First-principles data

When proustite silver thioarsenite (11-20) on top of indium monoselenide (0001) [P63/mmc] is calculated with r2SCAN+rVV10 with HSE06 band edges, the valence band lineup (Ag3AsS3 measured from InSe) is 0.813 eV and the conduction band lineup (Ag3AsS3 measured from InSe) is 1.47 eV.

We ran r2SCAN+rVV10 with HSE06 band edges on hexagonal SrAgP(10-10) on top of cubic gallium arsenide (111)A, coincidence cell 3 and found that its valence band lineup (SrAgP measured from GaAs) is 0.776 eV and its conduction band lineup (SrAgP measured from GaAs) is 0.413 eV.

When tetragonal AlInP2(001) [zincblende (100)] on top of emplectite BiCuS2(001) is calculated with r2SCAN+rVV10 with HSE06 band edges, the valence band lineup (AlInP2 measured from BiCuS2) is 0.748 eV and the conduction band lineup (AlInP2 measured from BiCuS2) is 1.73 eV.

When cubic antiperovskite Sr3BiN(110) on top of orthorhombic barium magnesium fluoride (010) is calculated with r2SCAN+rVV10 with HSE06 band edges, the valence band lineup (Sr3BiN measured from BaMgF4) is 7.33 eV and the conduction band lineup (Sr3BiN measured from BaMgF4) is -1.41 eV.

When orthorhombic Ba2ZnAs2(010) on top of tetragonal CdZnTe2(100) [zincblende (110)] is calculated with r2SCAN+rVV10 with HSE06 band edges, the valence band lineup (Ba2ZnAs2 measured from CdZnTe2) is 0.632 eV and the conduction band lineup (Ba2ZnAs2 measured from CdZnTe2) is 0.219 eV.

We ran r2SCAN+rVV10 with HSE06 band edges on chalcopyrite CaGeN2(001) on top of scheelite-type CaZnF4(001), coincidence cell 2 and found that its valence band lineup (CaGeN2 measured from CaZnF4) is 4.47 eV and its conduction band lineup (CaGeN2 measured from CaZnF4) is 0.660 eV.

When cubic cesium lead bromide (110) on top of cubic germanium(100), coincidence cell 4 is calculated with r2SCAN+rVV10 with HSE06 band edges, the valence band lineup (CsPbBr3 measured from Ge) is -1.15 eV and the conduction band lineup (CsPbBr3 measured from Ge) is -0.799 eV.

When cubic strontium selenide (100) on top of titanium dioxide (100) [P42/mnm] is calculated with r2SCAN+rVV10 with HSE06 band edges, the valence band lineup (SrSe measured from TiO2) is 2.20 eV and the conduction band lineup (SrSe measured from TiO2) is 1.77 eV.